formula	space group	case	method	remark	ionization energy [eV]	observed
Sc2InN3	-	(001) film, about 10 Å thick ({110} on the underlying cubic axes), with Y for the outermost Sc	DFT (PBEsol)	-	2.89	-
altaite (PbTe)	-	(110)-oriented surface, 11.4 Å thick film	DFT (PBEsol)	-	4.55	PbTe (Fm-3m): ionisation energy 5 eV (photoemission threshold)
strontium chloride SrCl2	#58	(100)-oriented surface, 6.6 Å thick film	r2SCAN+D3(BJ)-ATM	-	7.73	-
MoSeTe	#164	2D form, 3 layers thick	PBE0@PBE	doubtful	5.45	-
ZrTiO4	I41/a	(001) surface, 5.2 Å film	DFT (PBEsol)	-	7.41	-
PbCl2-type BaCl2(001) slab	-	4.7 Å thick film	rev-vdW-DF2	-	7.90	-
magnesium cadmium sulfide MgCd2S3	#31	(100)-oriented surface, 6.1 Å thick film	HSE06@PBE	-	6.71	-
c-BN(110) slab	-	7.6 Å thick film	HSE06@PBE	-	7.49	-
ZnBi intermetallic	#61	(001)-oriented surface, 8.3 Å thick film	DFT (PBEsol)	-	4.13	-
Ge3Sn(11-20) slab	#156	4.2 Å layer with hydrogen surface passivation	WC	-	5.29	-
Ge4P2BrCl	-	sheet	DFT (PBEsol)	doubtful	5.39	-
GePb3C3Sn(11-20) slab	#156	7.9 Å thick film	r2SCAN+rVV10	-	4.91	-
indium gallium selenide InGaSe2	#160	2D form, number of layers: 1	PBE+D3(BJ)	doubtful	6.05	-
hafnium titanium oxide HfTiO4	#18	(010)-oriented surface, 10.1 Å thick film	DFT (PBEsol)	-	6.79	-
PtPdTe2Se2	#6	2D form, number of layers: 1	PBE+D3(BJ)	doubtful	5.44	-
indium copper oxide InCu3O2	#166	(0001)-oriented surface, 6.5 Å thick film	DFT (PBEsol)	-	4.78	-
MoTe4Br	#2	2D form, number of layers: 1	PBE+D3(BJ)	-	5.12	-
Pb2SSe	Pmn21	(100) surface, 8.6 Å film	DFT-LDA	-	4.76	-
tin sulfide SnS2	-	neutral point defect Sn_S in a sheet, supercell of 36 atoms	DFT (PBE)	doubtful	5.58	-
scandium thallium selenide ScTlSe2	#166	(11-20)-oriented surface, 7.8 Å thick film	DFT (PBE)	-	4.73	-
θ-Al2O3(110) slab	#12	5.7 Å thick film	HSE06@PBE	-	8.50	-
HfSSe	#164	2D form, 4 layers thick	DFT (PBEsol)	-	5.85	-
h-MgO	P63/mmc	(10-10) surface, 9.1 Å film	DFT (PBE)	-	5.27	MgO (Fm-3m): ionisation energy 9.1 eV (UPS)
W4MoS10	Cm	sheet, 2 layers	PBE+D3(BJ)	doubtful	5.31	-
BiSbSe3	#160	2D form, 3 layers thick	PBE+D3(BJ)	doubtful	5.34	-
In3NP2(11-20) slab	#156	5.9 Å thick film	DFT (r2SCAN)	-	5.20	-
monoclinic HfO2	P21/c	(001) surface, 10.3 Å film	TPSS	-	7.07	-
CdCl2-type MgCl2	-	2D form, 3 layers thick	r2SCAN+D4	-	8.49	-
Ge2SSe	-	2D form	DFT (r2SCAN)	-	4.49	-
indium gallium arsenide In3Ga2As5	#8	(010)-oriented surface, 6.4 Å thick film	PBE+D3(BJ)	-	4.84	-
HfSi4C5(100) slab	#82	7.1 Å thick film	DFT (PBE)	-	5.14	-
indium gallium aluminum antimonide InGa2Al2Sb5	#160	(11-20)-oriented surface, 8.9 Å thick film	DFT (PBE)	-	4.68	-